Calculated properties

When HfO2 [Pca21] is calculated with HSE06 with spin-orbit coupling, the HSE06 overall share of valence-band-edge spins along a single axis is 100 % and the valley splitting at the valence band maximum (HSE06) is 0.000 meV.